Simulation summary

| crystal | system | functional | remark | atomic binding energy to the surface, referenced to the atom in vacuum (positive if bound) [eV] |
|---|---|---|---|---|
| adsorbed Co monomer on fully H-capped Si(110) (one H per topmost Si) | including reactions with the surface | rev-vdW-DF2 | the same calculation in r2SCAN+rVV10 missed its lab check; it reacts with the surface, and a lower structure may well be missing | 3.20 |